Calculated properties

Within r2SCAN meta-GGA, Y3Co2Cu (P4/mmm) is found to have a ΔE_f of -0.1 eV atom⁻¹.
Within r2SCAN meta-GGA, SrMg2V2O8 (I4_1cd) is found to have a ΔE_f of -2.9 eV atom⁻¹.
Within r²SCAN+rVV10, TlAgBaCl6 (P312) is found to have a ΔE_f of -1.5 eV atom⁻¹.
Within r2SCAN meta-GGA, La2Ni3 (Cmcm) is found to have a ΔE_f of -0.3 eV atom⁻¹.
Within r2SCAN meta-GGA, SrZnOSe (Cmc2_1) is found to have a ΔE_f of -2.0 eV atom⁻¹.
Within r2SCAN meta-GGA, PdPtCuGa (Pmmm) is found to have a ΔE_f of -0.5 eV atom⁻¹.
HfRhZn (Cmcm) was studied in r2SCAN meta-GGA, where its ΔE_f equals -0.7 eV atom⁻¹.
Within r2SCAN meta-GGA, La2Pd3Al9 (Cmcm) is found to have a ΔE_f of -0.7 eV atom⁻¹.
Sc6AsS3 (P2_1/m) was studied in r2SCAN meta-GGA, where its ΔE_f equals -1.6 eV atom⁻¹.
KSnP (R3m) was studied in r²SCAN+rVV10, where its ΔE_f equals -0.5 eV atom⁻¹.
Te3Se (C2/m) was studied in r²SCAN+rVV10, where its ΔE_f equals 0.1 eV atom⁻¹.
Hf2Ru3Sn (P4/mmm) was studied in r2SCAN meta-GGA, where its ΔE_f equals -0.7 eV atom⁻¹.
Within r²SCAN+rVV10, Cs3P2 (C2/c) is found to have a ΔE_f of -0.5 eV atom⁻¹.
Within r²SCAN+U, EuFe4Cm3O12 (Pm) is found to have a ΔE_f of -2.7 eV atom⁻¹.
Zr3GeC2 (P63/mmc) was studied in r2SCAN meta-GGA, where its ΔE_f equals -1.0 eV atom⁻¹.
Cs3OCl (Pnma) was studied in r²SCAN+rVV10, where its ΔE_f equals -1.7 eV atom⁻¹.